The initial uptake of PH3 with no inhibitor on bare Si(100), with buckled dimers (p(2×2)) versus amorphous Si3N4 with 4.3 NH2 and 4.3 NH per nm² (precursor pressure of 10 Pa) was studied in transition-state theory on optB88-vdW//r2SCAN+rVV10 (no better than guessing on published processes) (remark: r2SCAN+rVV10 missed its lab check on sticking probabilities; first steps on ideal surfaces, not a film's selectivity; one patch of a glass that a learned potential made; the limits are for a further step that takes 1 s or no time; the slab has a lower form; this approach missed its lab check on selectivity; uptake on Si3N4 may be too low; uptake on bare Si may be too low), where its log10(uptake rate on bare Si / uptake rate on Si3N4) at 400 °C (lower bound) equals 8.0, its log10(uptake rate on bare Si / uptake rate on Si3N4) at 500 °C (lower bound) equals 5.4, its log10(uptake rate on bare Si / uptake rate on Si3N4) at 600 °C (lower bound) equals 3.5, its log10 uptake rate ratio (bare Si/Si3N4, 400 °C, upper bound) equals 16.6, its log10 uptake rate ratio (bare Si/Si3N4, 500 °C, upper bound) equals 16.4 and its log10 uptake rate ratio (bare Si/Si3N4, 600 °C, upper bound) equals 15.2.